Calculated properties

With r²SCAN+rVV10, we obtain for C16H10Se4 (space group P21/c) a minimum C–H interatomic distance of 1.08 angstrom, a minimum C–C interatomic distance of 1.35 angstrom and a minimum C–Se interatomic distance of 1.91 angstrom.
Calculations on CoF2O2 (space group P2/c) with r²SCAN+U+rVV10 yield an energy above the ground-state hull of 8 meV atom⁻¹ and a crystallographic density D_x of 3.15 g/cc.
With r2SCAN meta-GGA, we obtain for CaRh2In2 (space group P4/mbm) an absorption cross section per unit volume of a small sphere in water from 400 to 700 nm of 19 μm²/μm³ and an absorption cross section per unit volume of a small sphere in water from 700 to 1350 nm of 5.9 μm²/μm³.
With r²SCAN+rVV10, we obtain for C12H8MnN2Se3Sn (space group P-1) an average QTAIM charge of N of -1.37 e, an average QTAIM charge of H of 0.09 e, an average QTAIM charge of Mn of 1.26 e, an average QTAIM charge of Sn of 1.28 e, an average QTAIM charge of C of 0.17 e and an average QTAIM charge of Se of -0.84 e.
Calculations on BaSr3Bi4O12 (space group P1) with r2SCAN meta-GGA yield a G of 53.1 GPa, a modulus of elasticity in tension of 138 GPa, a transverse contraction ratio of 0.31, a crystallographic density D_x of 7.51 g/cc, a K of 118 GPa and a universal anisotropy factor A_U of 0.15.
Calculations on Br4Nb (space group C2/m) with r²SCAN+rVV10 yield an electron occupation of the 4d subshell per niobium atom of 3.8, an electron occupation of the 4p subshell per bromine atom of 5.2 and a normalized first moment of the occupied Br 4p projected density of states about the VBM of -2.58 eV.
Calculations on AgBr9Mn2Rb3 (space group P-3m1) with r²SCAN+U+rVV10 yield an average QTAIM charge of Rb of 0.88 e, an average QTAIM charge of Ag of 0.63 e, an average QTAIM charge of Mn of 1.38 e and an average QTAIM charge of Br of -0.67 e.
With r²SCAN+rVV10, we obtain for C20H18Br4Cl2I2N2O2 (space group P-1) an electron occupation of the 2p subshell per nitrogen atom of 2.5, a normalized first moment of the occupied N 2p projected density of states about the VBM of -6.52 eV, an electron occupation of the 5p subshell per iodine atom of 5.6, a normalized first moment of the occupied I 5p projected density of states about the VBM of -0.15 eV, an electron occupation of the 4p subshell per bromine atom of 4.9 and a normalized first moment of the occupied Br 4p projected density of states about the VBM of -2.80 eV.
With r2SCAN meta-GGA, we obtain for AsNOU2 (space group P3m1) a volume of 17.8 Å^3/atom.
With r2SCAN meta-GGA, we obtain for PtSnY2 (space group P21/m) an unscreened free-electron (Drude) plasma energy of 2.45 eV, a minimum unscreened plasma energy over polarizations of 1.26 eV, a lowest plasmon energy of 13.22 eV, a −ε_1/ε_2 at 633 nm of 0.06, a solar absorptance of an opaque sample of 47 % and a luminous transmittance of a 10 nm thick film of 30 %.
Calculations on La5AuZn4 (space group P4/mmm) with r2SCAN meta-GGA yield an average QTAIM charge of La of 1.19 e, an average QTAIM charge of Au of -1.53 e and an average QTAIM charge of Zn of -1.11 e.
With r²SCAN+rVV10, we obtain for CH8CuN2O5P2 (space group C2/c) a pressure derivative of the band gap of -61.0 meV/GPa, a computed band gap volume deformation potential of 1.17 eV, a computed direct-gap volume deformation potential a_V of 1.20 eV, a volume scaling exponent of the magnetic moment of 0.04 and a K of 19.2 GPa.
With r2SCAN meta-GGA, we obtain for EuGa3Ni2 (space group Cmcm) an electron occupation of the 5d subshell per europium atom of 1.8, an occupied Eu 5d band center relative to the Fermi level of -2.91 eV, an electron occupation of the 4f subshell per europium atom of 6.8, an occupied Eu 4f band center relative to the Fermi level of -0.40 eV, an electron occupation of the 3d subshell per nickel atom of 8.9 and an occupied Ni 3d band center relative to the Fermi level of -2.07 eV.
With r2SCAN meta-GGA, we obtain for IrRuScY (space group F-43m) (remark: metallic, and in good metals electrons carry most of the heat) a K/μ of 2.23, a longitudinal sound velocity of 4.89 km/s, a shear sound velocity of 2.59 km/s, a mean sound velocity v_m of 2.90 km/s, a characteristic Debye temperature Θ of 329 K and a κ_min of 0.82 W/m-K.
With r2SCAN meta-GGA, we obtain for In6MgSc5 (space group Immm) a bulk modulus B of 69 GPa.
With r²SCAN+rVV10, we obtain for AlC4N2H4Br3 (space group C2/c) a splitting of the top two valence bands of 0.00 eV.